When CaGe$_2$AsP (space group P2/m) is calculated with hybrid DFT (HSE06) (remark: doubtful: it includes the strain energy of another functional's geometry), the ΔH$_{mix}$ relative to CaGe$_2$P$_2$ (R-3m) and CaGe$_2$As$_2$ (R-3m) is 4.697 meV/atom.